Simulation summary

We ran optB88-vdW on neutral P on the Ga site (site 2 of 5) in monoclinic In3Ga5P8 (space group Cm) (relative to the pure elements, supercell of 48 atoms) (remark: doubtful: it includes the strain energy of another functional's geometry) and found that its defect formation energy is 2.65 eV. We ran LDA on the tetragonal TiWCr2N2 (110) surface (space group P4mm) (t_film = 8.3 Å) and found that its work function is 4.27 eV. When BaW3Se3 (space group P63/m) is calculated with r2SCAN (remark: doubtful), the density of states within about 0.4 eV of the Fermi level is 0.337 states/eV per atom. We ran PBEsol on a Ti-for-Mg substitution in tetragonal MgC2 (space group P42/mnm) (on 1 of 16 sublattice sites) and found that its substitution energy is 0.22 eV. When a neutral S vacancy in orthorhombic MgHg4STe4 (space group Imm2) (50 atoms/cell) is calculated with HISS, the calculated widest gap near the Fermi level is 1.077 eV and the calculated gap between filled and empty levels is 1.077 eV. We ran r2SCAN on orthorhombic Cu2GeSe3 and found that its calculated band gap is 0.00 eV. As measured, it has a band gap of 0.78 eV (direct). When a Sn-for-Sb substitution (next to 4 Ga and 2 Sb) in orthorhombic In2Ga3Sb5 (space group F222) (on 1 of 15 sublattice sites) is calculated with r2SCAN+SOC (remark: doubtful: it includes the strain energy of another functional's geometry), the substitution energy is 0.07 eV. We ran PBEsol on tetragonal TaNb7 (space group I4/mmm) and found that its bulk modulus is 186 GPa. When hexagonal LuCuSi (space group P63/mmc) is calculated with r2SCAN+SOC (remark: doubtful: it includes the strain energy of another functional's geometry), the energy of formation is -0.69 eV per atom. We ran r2SCAN+rVV10 on monoclinic MoCrP4 (space group Cm) and found that its energy of formation is -0.45 eV per atom. When Ba2CrF6 (space group Cmce) is calculated with r2SCAN (remark: doubtful: two programs disagree under PBEsol), the largest spin moment on one atom is 3.738 μB. We ran HSE06+D3(BJ) on monoclinic Te2AsPS (space group C2/m) and found that its energy of formation is 0.02 eV per atom. We ran HSE06 on a Br-for-O substitution in cubic Sc2O3 (space group Ia-3) (on 1 of 24 sublattice sites) and found that its calculated widest gap near the Fermi level is 3.659 eV, its calculated gap between filled and empty levels is 1.702 eV, its net spin moment of the cell is 1 μB and its largest spin moment on one atom is 0.159 μB. When undoped Sc2O3 (bixbyite, Ia-3) is measured, the band gap is 6.3 eV. When a Se-for-S substitution (site 2 of 2) in rhombohedral Sc3InS6 (space group R3) (on 1 of 24 sublattice sites) is calculated with DD-RSH-CAM, the calculated widest gap near the Fermi level is 2.716 eV and the calculated gap between filled and empty levels is 2.716 eV. When neutral H in an interstitial position in trigonal SrRuCoO6 (space group P312) (27 atoms/cell) is calculated with PBEsol+DMFT, the largest lasting moment of a d shell in the paramagnet is 1.406 μB and the largest instantaneous moment of a d shell is 2.060 μB. When the rhombohedral Sc4PtNi2Au (11-20) surface (space group R-3m) (t_film = 4.6 Å) is calculated with HSE06 (remark: doubtful), the density of states within about 0.2 eV of the Fermi level is 0.686 states/eV per atom. We ran r2SCAN+SOC on a Ga-for-Sn substitution in tetragonal HfNi6Sn (space group P4/mmm) (on 1 of 4 sublattice sites) (remark: doubtful: the average over energy may be far from the value at the Fermi level itself, and can even change the other way) and found that its density of states within about 0.4 eV of the Fermi level is 0.640 states/eV per atom. We ran HSE06 on the (100) surface of BaCdBiF (space group P4/nmm) (9.3 Å film) and found that its calculated band gap is 0.84 eV. We ran HSE06 on monoclinic YLu3Zn4P4O4 (space group Pm) and found that its calculated band gap is 1.85 eV. When tetragonal Pt5AlSn (space group P4/mmm) is calculated with rSCAN, the density of states within about 0.4 eV of the Fermi level is 0.471 states/eV per atom. We ran vdW-DF on the orthorhombic Ba2ZnAl2 (010) surface (space group Immm) (t_film = 10.3 Å) (remark: doubtful: it includes the strain energy of another functional's geometry) and found that its surface energy is 0.85 J/m². We ran HSE06 on a neutral Sr vacancy (site 2 of 3) in monoclinic Sr4Bi2O (space group P21/m) (28 atoms/cell) and found that its calculated widest gap near the Fermi level is 0.809 eV and its calculated gap between filled and empty levels is 0.809 eV. When a Zn-for-Al substitution (site 1 of 3) in tetragonal InAl5 (space group P4/mmm) (on 1 of 20 sublattice sites) is calculated with LDA (remark: doubtful: it includes the strain energy of another functional's geometry), the substitution energy is 0.03 eV. We ran PBEsol on MgZnGa (space group P-6m2) and found that its elastic Debye temperature is 258.1 K.